Computed values

When a Zn atom (bonded to 4 O at 1.92 to 2.02 Å) in amorphous InGaZnO$_{4}$ with a low mass density of 4.75 g cm⁻³ (non-defective cell, melt-quench realization 3) is calculated with LAK on r2SCAN geometries (remark: such values missed their lab check; a learned potential made the glass), the quadrupole coupling C_Q of ⁶⁷Zn is -20.7 MHz.